First-principles data

Compound; Symmetry; Case; measured; Method; Remark; E_surf [J/m²]
Al1 As4 Ga3; Cm, #8; (010) slab, t_film = 10.2 Å; -; PW91; doubtful: it includes the strain energy of another functional's geometry; 0.62
Ag2CO3 (silver(I) carbonate); P2_1/m, #11; (001) slab, t_film = 10.0 Å; -; RPBE; doubtful: it includes the strain energy of another functional's geometry; 0.23
C4 Mo1 Ta1 V2; C2/m, #12; (010) slab, t_film = 6.0 Å; -; r2SCAN meta-GGA; -; 3.05
CdZn4SSe4; Imm2; (100) surface, 4.1 Å film; -; GGA-PBE; -; 0.24
SnSeS; Imma; (110) surface, 8.0 Å film; -; revPBE+D3(BJ); doubtful: it includes the strain energy of another functional's geometry; 0.60
WC-type niobium mononitride; P-6m2, #187; (11-20) slab, t_film = 5.9 Å; -; optB88-vdW; doubtful: it includes the strain energy of another functional's geometry; 3.19
C2 Si1 Ti1; P6_3mc, #186; (10-10) slab, t_film = 5.5 Å; -; PET-OMAD-S (machine-learned potential); -; 1.72
Cl1 H4 Rb5; I4/mmm, #139; (001) slab, t_film = 12.4 Å; -; GGA-PBE; -; 0.09
2H-elemental silver; -; (10-10) slab, t_film = 4.9 Å; Ag (Fm-3m): mean surface energy 1.14 J/m² (crystal-vapor); SevenNet-l3i5 (machine-learned potential); -; 0.72
O4 Si1 W1; I4_1md, #109; (110) slab, t_film = 6.5 Å; -; r2SCAN meta-GGA; -; 1.13
FeB-type titanium monosilicide; Pnma, #62; (001) slab, t_film = 7.5 Å; -; GGA-PBEsol; doubtful: it includes the strain energy of another functional's geometry; 2.69
Pb4 Se3 Te1; C2/m, #12; (100) slab, t_film = 14.3 Å; -; GGA-PBEsol; doubtful: the cells may differ in a second way, such as a distortion that only some of them made, so their differences needn't come from the stated change; 0.48